Within r2SCAN, La3SbBiAs (C2/c) (under 2 GPa) is found to have a volume of 33 Å³ per atom.